First-principles data

DFT (PBE) predicts that CuAu-I ordered InGaAs2 (space group P-4m2) (+0.75% biaxial strain in the (001) plane) has a lattice parameter a of 4.251 Å, a length of lattice vector c of 5.942 Å, a theoretical density of 5.171 g/cc, a mean distance to the closest neighbouring atom of 2.564 Å, a d_min(In–first shell) of 2.656 Å and a longest In bond length in the first coordination shell of 2.656 Å.